## Fe5Pt3Ni2 [P4/mmm], Pd substituting for Ni, 25% Pd
PBEsol results
unit-cell parameter a: 2.639 Å
unit-cell edge length c: 18.18 Å
mean dopant–neighbour distance over the 12 closest atoms: 2.600 Å
lattice volume change on a per-atom basis: 1.751 %

## Pt3Al [P4/mbm], Mg substituting for Al, 1 in 8
r2SCAN results
substitutional energy: 0.59 eV

## TaNb3Co6Cu2 [Cm, #8], neutral Cu_Nb (next to 10 Co, 2 Cu, 3 Nb and 1 Ta), supercell of 36 atoms
HSE06 results
average DOS within approximately ±0.4 eV of the Fermi level: 0.663 states/eV per atom

## Cu8Pt3 [C2/m, #12]
PBEsol results
average DOS within approximately ±0.4 eV of the Fermi level: 0.376 states/eV per atom

## MnCoNi2 [I4/mmm, #139]
MEAM (force field) results
mean atomic volume: 11.3 Å³/atom

## CsMgH3 [R-3m], Ca substituting for Mg (site 1 of 2), 16.7% Ca
HSE06 results
unit-cell parameter a: 6.246 Å
unit-cell edge length c: 23.18 Å
mean dopant–neighbour distance over the 6 closest atoms: 2.234 Å
lattice volume change on a per-atom basis: 4.797 %

## Hf6Zr2N [Fm-3m, #225], (111)-oriented surface, 20.6-Å-thick slab
r2SCAN results
⟨dNN⟩: 2.428 Å
separation of the film's two opposite outermost atomic planes: 18.05 Å
min. internuclear distance: 2.189 Å

## Cs5KBi2 [P-6m2, #187], Na_K, 1 of 4 replaced
HSE06 results
substitutional energy: 0.20 eV